Computed values

tetragonal RhGe2 in I4/mcm; r²SCAN; lightness (L*) 77; color coordinate a* 2; color parameter b* 4; CIELAB chroma C* 5
orthorhombic NbMoCo6 in Pmm2; r²SCAN; density of states at the Fermi level 0.56 per eV per atom
monoclinic BaHfH6 in P2/c; r²SCAN + SOC; valence-band spin-splitting energy 0.00 meV; spin-splitting coefficient αVB 0.00 eV Å; energy separation of the spin-split conduction bands 0.00 meV; conduction-band spin-splitting constant α 0.00 eV Å
orthorhombic LaHfBi3 in Pbcm; r²SCAN+rVV10; Hf quadrupolar coupling constant CQ (absolute value) 1535 MHz; highest Hf NQR frequency 327 MHz
Hf4Ni2SbP in Pm; r²SCAN; average atomic basin volume of hafnium from Bader analysis 14.9 Å3; average atomic basin volume of nickel from Bader analysis 17.8 Å3; average atomic basin volume of antimony from Bader analysis 25.5 Å3; average atomic basin volume of phosphorus from Bader analysis 20.1 Å3
Hf3Al7 in C2/m; r²SCAN; real dielectric function ε1(633 nm) 3.7; imaginary part of the dielectric function at 633 nm 25
orthorhombic RaInSb in Pnma; r²SCAN+rVV10; In 5s electron count per atom (filled states) 1.3; barycentre of the filled part of the In 5s band referenced to the Fermi energy -5.77 eV; In 5p electron count per atom (filled states) 2.1; Sb 5s electron count per atom (filled states) 1.7; barycentre of the filled part of the Sb 5s band referenced to the Fermi energy -8.98 eV; Sb 5p electron count per atom (filled states) 4.3
Sc4Pd2CuZn in R-3m; r²SCAN; ratio of absorption cross-section to particle volume for a small sphere suspended in water at wavelengths of 400 to 700 nm 27 μm²/μm³; ratio of absorption cross-section to particle volume for a small sphere suspended in water at wavelengths of 700 to 1350 nm 8.5 μm²/μm³
monoclinic V4CN in P21/c; r²SCAN; modulus of rigidity 149 GPa; tensile modulus 377 GPa; Poisson's ratio σ 0.26; ρ_calc 6.05 g cm⁻³; bulk modulus 265 GPa; universal anisotropy index A^U 0.10
monoclinic CsAlTe3 in P21/c; r²SCAN + SOC; valence-band spin-splitting energy 0.00 meV; spin-splitting coefficient αVB 0.00 eV Å; energy separation of the spin-split conduction bands 0.00 meV; conduction-band spin-splitting constant α 0.00 eV Å
orthorhombic KTaWO6 in Ima2; r²SCAN; O 2p electron count per atom (filled states) 4.9; centre of gravity of the occupied O 2p states with respect to the top of the valence band -2.18 eV
tetragonal TiFe4Al3 in P4/mmm; r²SCAN; average atomic basin volume of titanium from Bader analysis 9.3 Å3; average atomic basin volume of iron from Bader analysis 17.4 Å3; average atomic basin volume of aluminum from Bader analysis 6.6 Å3
rhombohedral La3Y2 in R-3m; r²SCAN; ωp 3.03 eV; root mean square (RMS) electron velocity on the Fermi surface 3.47 ×10⁵ m/s; ρ0λ product 20.0 ×10⁻¹⁶ Ω m²; lowest plasma frequency ωp 2.82 eV; plasma frequency along the direction where it is highest 3.14 eV; product of bulk resistivity and mean free path (ρ0λ) along the optimal axis 18.3 ×10⁻¹⁶ Ω m²
tetragonal CaMg2Ag2 in I4/mmm; r²SCAN; real dielectric function ε1(633 nm) -18; imaginary part of the dielectric function at 633 nm 6.0
Dy2CF2 in P-3m1; r²SCAN; ΔE(VB1–VB2) 0.00 eV
RbV3Sb5 in P6/mmm; r²SCAN+rVV10; lightness (L*) 69; color coordinate a* 2; color parameter b* 1; CIELAB chroma C* 2